DFT results

With MS2, we obtain for the (1 0 0) surface of AuCu in Pmmn, no. 59 (8.4 Å film) an electronic density of states near the Fermi level (within about 0.2 eV) of 0.338 states/eV per atom.
With DFT (PBEsol), we obtain for Ag3AsO4 in P-43n, no. 218 (remark: doubtful) an electronic density of states near the Fermi level (within about 0.4 eV) of 0.110 states/eV per atom.
Calculations on W2As3 in C2/m with DFT (PBEsol) yield an electronic density of states near the Fermi level (within about 0.4 eV) of 0.399 states/eV per atom.
With SevenNet-l3i5 (machine-learned potential), we obtain for ZrTiO4 in I-4m2, no. 119 an atomic volume of 13.3 Å^3/atom.
Calculations on the (0 0 1) surface of rutile TiO2 (5.8 Å film) with DFT (PBEsol) yield an E_vac − E_CBM of 3.99 eV. As measured, TiO2 (rutile, P42/mnm) has an electron affinity of 3.9 eV (approximate).
With SCAN, we obtain for the (11-20) surface of CsKBr2 in R-3m (9.9 Å film) an ionization potential (IP) of 5.73 eV.
Calculations on PbSi3C3Sn in Pm, no. 6 with DFT (r2SCAN) yield an atomic volume of 15.6 Å^3/atom.
With r2SCAN+rVV10, we obtain for ZrTi3O8 in Cmmm, no. 65 a formation energy from the elements of -3.44 eV atom⁻¹.
With WC, we obtain for the (11-20) surface of CoAg in R-3m, no. 166 (5.4 Å film) a workfunction of 4.01 eV.
With DFT (r2SCAN), we obtain for SnGe in F-43m an electronic density of states near the Fermi level (within about 0.4 eV) of 0.032 states/eV per atom.
With DFT (PBE), we obtain for a neutral selenium vacancy defect in Zn2SeS in P-4m2, no. 115 (32-atom cell, from the pure elements) an energy of formation of 3.30 eV.
Calculations on neutral antisite silicon on the molybdenum sublattice in W2MoSi6 in C222, no. 21 (36-atom cell) with DFT (PBEsol) yield an average outward movement of the atoms coordinating the defect site of -0.011 Å and a largest host-atom relaxation distance of 0.047 Å.